DFT results

compound; symmetry; system; functional; relative change in the (0001) interplanar spacing [%]
Pb2TiS6; P-3m1; ε_biax = -0.75% in the (0001) plane; PBE+D3(BJ); 0.734
PbCaF4; R-3m; ε_biax = +2% in the (0001) plane; DFT (PBEsol); -2.033
SnHfSe4; P-3m1; ε_biax = -0.8% in the (0001) plane; PBE+D3(BJ); 0.456
TiPt6Si2; P-6; ε_biax = -3% in the (0001) plane; r2SCAN meta-GGA; 5.218